Computed values

In experiments on BeO (wurtzite, P63mc), the band gap is 10.5 eV (approximate value). When BeO (space group P42/mnm) is calculated with r2SCAN+D3(BJ), the computed Eg^dir is 8.218 eV.